Calculated properties

| Crystal | Symmetry | System | Method | C site moment, m(C) [Bohr magnetons] |
|---|---|---|---|---|
| Co | Fm-3m | C-C pair (interstitial C), 108-site supercell, 2.68 Å apart, sharing 2 host neighbours, each C beside 6 Co | r2SCAN | 0.14 |